Simulation summary

| Crystal | Space group | Case | Theory | E_vac − EF [eV] |
|---|---|---|---|---|
| ZnBi (0 1 0) surface | Pbca | 12.2 Å film | PBE | 4.06 |